According to r2SCAN, the thorium boride ThB6 (Pm-3m, No. 221) has a magnetic moment of 0.0 μB/atom.
According to r2SCAN, Sr4NiAu (Pmc21) has a formation energy of -0.3 eV/atom.